Calculated properties

Task: estimate the HSE06 result for Ga₃AlP₄ (space group P4̄m2) ((001) biaxial strain, ε = -1.5%).
Answer: computed energy band gap 2.15 eV

Q: What does HSE06+D3(BJ) give for InAl2S3 (space group C2/m)?
A: The cell volume per atom is 22.5 Å³/atom.

Q: What does SevenNet-l3i5 (machine-learned potential) give for BaCoSiO₆ (space group P312) (keeping the BaIrSiO₆ lattice)?
A: The lowest zone-centre optic mode frequency (negative when imaginary) is 71.70 cm⁻¹.

Q: What does PBEsol give for Ca₃Cd₂Cu₂As₄ (space group P3̄m1) ((112̄0) biaxial strain, ε = -1.5%)?
A: The strain energy is 3.787 meV atom⁻¹ and the mean in-plane stress (negative in compression) is -1.972 GPa.

Q: What does MACE-MPA-0 (machine-learned potential) give for BaSrCu₃O₅ (space group Amm2) ((001) biaxial strain, ε = -1%)?
A: The strain energy is 1.363 meV atom⁻¹ and the mean in-plane stress (negative in compression) is -1.518 GPa.

Q: What does PET-OMAD-S+D3(BJ) (machine-learned potential) give for C₃S₂ (space group Cmce) (pressure: 1 GPa) (remark: doubtful: it relaxed to a cell whose proportions differ from the given one's by over 8%; without LO-TO splitting)?
A: The highest Γ-point phonon frequency is 2165 cm⁻¹.

Task: estimate the r2SCAN result for In₂Al₅As₇ (space group I4̄m2).
Answer: cell volume per atom 24.3 Å³/atom

Q: What does r2SCAN give for Ba2ZrSnO6 (space group Fm-3m) (at 4.5 GPa)?
A: The cell volume per atom is 14.1 Å³/atom.

Task: estimate the HSE06 result for In2AlN3 (space group P3m1) (at 5 GPa).
Answer: computed energy band gap 1.51 eV

Q: What does PBEsol give for CsNaCdTe₂ (space group I4̄m2) (remark: doubtful)?
A: The low-frequency dielectric constant is 12.2.

Task: estimate the SevenNet-l3i5+D3(BJ) (machine-learned potential) result for HgZnSeTe (space group R3m) (remark: without LO-TO splitting).
Answer: highest Γ-point phonon frequency 207 cm⁻¹

Task: estimate the HSE06 result for FrLaO₂ (space group P6₃/mmc) (remark: without LO-TO splitting).
Answer: highest Γ-point phonon frequency 433 cm⁻¹